First-principles data

compound  space group  system  method  remark  energy of substitution [eV]
trigonal Al2GaPAs2  P3m1  germanium on the arsenic site (next to 4 Al), 1/8 substitution  MS2  doubtful: it includes the strain energy of another functional's geometry  2.09
trigonal AlGa2P2As  P3m1  selenium on the arsenic site, 1/4 substitution  GGA-PBEsol  -  0.24
trigonal AlInAsSb  P3m1  germanium on the indium site, 1/9 substitution  GGA-PBEsol  doubtful  0.91
M'-yttrium tantalate  P2/c  fluorine on the oxygen site (4-fold site), 1/16 substitution  GGA-PBE  -  1.54
rhombohedral AlSc2Y2N5  R3m  oxygen on the nitrogen site (next to 6 Y), 1/15 substitution  MACE-MPA-0 (machine-learned potential)  -  -3.54
orthorhombic lithium orthotitanate (Li4TiO4)  Cmcm  antimony on the titanium site, 1/4 substitution  AM05  doubtful: it includes the strain energy of another functional's geometry  6.94
cubic perovskite barium stannate  -  niobium on the tin site, 1/7 substitution  GGA-PBE  doubtful: it includes the strain energy of another functional's geometry  -4.87
Al4P3Sb  P1  Si substituting for P (site 2 of 3), 1 in 12  SevenNet-0 (machine-learned potential)  -  1.63
rock-salt scandium monosulfide  Fm-3m  bromine on the sulfur site, 1/16 substitution  MACE-MPA-0 (machine-learned potential)  -  2.03
trigonal WSSe  P-3m1  arsenic on the selenium site, 1/8 substitution  rev-vdW-DF2  -  1.46
orthorhombic Zn3S2Se  Imm2  aluminum on the zinc site (next to 2 S and 2 Se), 1/15 substitution  PET-OMAD-S (machine-learned potential)  -  0.09
O3-TiNaO2  -  zirconium on the titanium site, 1/7 substitution  LDA  doubtful: it includes the strain energy of another functional's geometry  0.23
trigonal GeSi3  P3m1  arsenic on the silicon site (site 5 of 9), 1/27 substitution  MACE-MPA-0 (machine-learned potential)  -  0.14
tetragonal PNbS4  I-4  molybdenum on the niobium site, 1/8 substitution  GGA-PBE  -  1.26
rhombohedral IGZO (InGaZnO4)  R3m  lithium on the zinc site, 1/4 substitution  MACE-MPA-0 (machine-learned potential)  -  0.13
Y2PtZn  P4/mmm  Al substituting for Zn, 1 in 8  PET-OMat-S (machine-learned potential)  -  -0.04
trigonal Hg2STe  P3m1  cadmium on the mercury site (next to 1 S and 3 Te), 1/18 substitution  PBE+D3(BJ)  -  -0.67
Mg2SnSiN4  I-4  Ge substituting for Sn, 1 in 4  SevenNet-0 (machine-learned potential)  -  -0.84
stishovite (silica)  -  aluminum on the silicon site, 1/8 substitution  LDA  doubtful: it includes the strain energy of another functional's geometry  1.20
monoclinic Nb2Hf3C5  C2/m  boron on the carbon site (site 3 of 3), 1/15 substitution  r²SCAN  -  0.54
monoclinic Al2GaN3  Cm  lead on the aluminum site (site 4 of 4), 1/12 substitution  PET-OMat-S+D3(BJ) (machine-learned potential)  -  6.05
cubic perovskite strontium titanate  -  rubidium on the strontium site, 1/8 substitution  GGA-PBEsol  doubtful  4.78
hexagonal Ag3Au  P63/mmc  palladium on the gold site, 1/6 substitution  PET-OMat-S (machine-learned potential)  -  -0.01
tetragonal strontium carbide  I4/mmm  lanthanum on the strontium site, 1/8 substitution  SevenNet-0+D3(BJ) (machine-learned potential)  -  -0.53